{"compound": "IrCo2Si6", "space_group": "P-3m1", "system": "at 5 GPa", "method": "DFT (r2SCAN)", "density of states within about 0.2 eV of the Fermi energy [states/eV per atom]": 0.287}
{"compound": "hcp Ge", "space_group": "P63/mmc", "method": "DFT (PBEsol)", "density of states within about 0.2 eV of the Fermi energy [states/eV per atom]": 0.420}